Calculated properties

At the r²SCAN+U+rVV10 level, FeCl2F (space group Immm) shows a maximum local magnetic moment of 3.84 μB, a μ0M of 0.00 T and an energy change from FM to the most stable non-FM ordering of -97 meV per magnetic atom.